DFT results

| Formula | Functional | Separation work [J m-2] | Closest atomic contact across the interface [angstrom] | Dipole potential step across the interface [eV] |
|---|---|---|---|---|
| film of Sr3SiO5(101) on Bi2Se3(0001) | r2SCAN+rVV10 | 0.730 | 2.05 | -1.33 |